First-principles data

formula; space group; case; method; remark; energy of substitution [eV]
ClKMoO5P; No. 129; Se_P, 1-in-4 replacement; DFT-r2SCAN; doubtful: two programs disagree under PBEsol; 6.0
P3Pd6Y2; No. 157; As_P, 1-in-9 replacement; DFT-PBEsol; -; 0.6
Hf3O12Sr4Zr; No. 2; P_O (site 6 of 6), 1-in-24 replacement; DFT-PBEsol; doubtful: two programs disagree under PBEsol; 7.7
Ag3Cu2La2; No. 12; Au_Ag (11-fold site), 1-in-12 replacement; DFT-HSE06; -; -0.8
kesterite Cu₂ZnGeTe₄; -; zinc-site boron, 1/5 substitution; DFT (LDA); doubtful: it includes the strain energy of another functional's geometry; 1.8
AsPt3Y; No. 107; Au_Pt (8-fold site), 1-in-15 replacement; optB88-vdW; doubtful: it includes the strain energy of another functional's geometry; 0.8
Ge2SeTe; R3m; As substituting for Te, 1 in 7; DFT-PBEsol; -; 0.6
La2Rh4AgSn3; C222; Pb substituting for Sn (8-fold site), 1 in 9; DFT-PBEsol; -; 0.7
GeNb2; No. 140; Ti_Nb, 1-in-16 replacement; DFT-PBEsol; -; -0.4
AlInN6Sc4; No. 10; Cd_Al, 1-in-4 replacement; DFT-PBEsol; -; 4.2
W3Mo5; P4mm; Pb substituting for Mo (site 2 of 4), 1 in 20; DFT-HSE06; -; 2.7
Cd3S5Zn2; No. 8; In_Cd (site 2 of 3), 1-in-9 replacement; PET-OMat-S (machine-learned potential); -; 0.5
InAl3P2As2; Cm; O substituting for P (next to 3 Al and 1 In), 1 in 8; r2SCAN+D3(BJ); -; -1.6
As3BiGa4; No. 5; Ge_As (site 1 of 2), 1-in-18 replacement; DFT-HSE06; doubtful; 1.0
CdSiP2; I-42d; Bi substituting for Cd, 1 in 10; PET-OMat-S (machine-learned potential); -; 1.9
tungsten digermanide; No. 139; Sb_W, 1-in-9 replacement; SOGGA11; -; 3.3
Y2NiGe6; Pm; La substituting for Y (10-fold site), 1 in 8; PET-OMat-S (machine-learned potential); -; 0.1
WTi2SiC4; Pm; B substituting for C (next to 1 Si, 2 Ti and 1 W), 1 in 16; DFT-r2SCAN; -; 1.2
Mo5Nb3; No. 229; Sn_Nb, 1-in-12 replacement; DFT-HSE06; -; 1.4
Mg2Se2Te3Zn3; No. 8; Al_Zn (site 1 of 3), 1-in-9 replacement; DFT-PBEsol; -; 1.1
Ba2LaO6Ta; No. 12; Sc_Ta, 1-in-4 replacement; r2SCAN+rVV10; -; 4.7
C6Ti3VZr2; No. 123; Hf_Zr, 1-in-8 replacement; DFT-PBEsol; -; -0.3
AlMnRh2; No. 225; Co_Mn, 1-in-8 replacement; PET-OMat-S (machine-learned potential); -; 1.1
Ti5Ge3; P63/mcm; Ta substituting for Ge, 1 in 12; MACE-MPA-0 (machine-learned potential); -; 2.7